Calculations on N on O's site next to N on O's site in α-Al2O3 [R-3c] (charge +1, spin 1/2, about C1 symmetry, nucleus: Al with 5 O at 1.84 to 1.98 Å and 1 N at 2.00 Å, 2.83 Å from the atom with the most spin) with PBEsol on HSE06 geometries (remark: the isotropic part lacks core polarization) yield a ²⁷Al Fermi contact coupling A_iso of 67.2 MHz and a b(²⁷Al) = (A_∥ − A_iso)/2 of 6.62 MHz.